Within transition-state theory on rev-vdW-DF2//r²SCAN+rVV10, Mo(C6H6)2 adsorbed on a full inhibitor layer of bis(dimethylamino)dimethylsilane (bound by SiMe2(NMe2)2 + H* → SiC4H12N* + C2H7N; 2.1 per nm²) on amorphous SiO2 with 4.1 OH per nm² (1.45 nm² cell) (remark: not checked against measurements; a structure isn't fully relaxed; one patch of a glass that a learned potential made; the slab has a lower form; with estimated vibrations) is found to have an Arrhenius activation energy for molecular desorption (250 °C) of 0.56 eV, a log10 of the rate constant for non-dissociative desorption in s⁻¹ at 150 °C of 9.7, a log10 of the rate constant for non-dissociative desorption in s⁻¹ at 250 °C of 11.0 and a log10 of the rate constant for non-dissociative desorption in s⁻¹ at 350 °C of 11.9.